Calculated properties

With r2SCAN+rVV10, we obtain for Ru2ClF5 [#5] a mass per unit volume of 5.16 g/cm^3, a decomposition energy (negative if stable) of 32 meV atom⁻¹ and a cohesive energy Ec of 4.05 eV atom⁻¹. With r2SCAN+rVV10, we obtain for MoVKO6 [#8] a net spin moment of 0.0 μ_B/atom.